DFT results

cubic yttrium sesquioxide (space group Ia-3, #206), nickel incorporated on the yttrium sublattice, charge -1, spin 1, on the Y site with 6 O at a mean 2.28 Å, about S6 symmetry, nucleus: Y with 6 O at 2.22 to 2.36 Å, 3.97 Å from the atom with the most spin, mean of 6 alike; PBEsol on HSE06 geometries (remark: hardly checked against measurements for such a metal; the isotropic part lacks core polarization); ⁸⁹Y Fermi contact coupling a_iso: -0.78 MHz; A_dip(⁸⁹Y) (A∥ = A_iso + 2A_dip): -0.16 MHz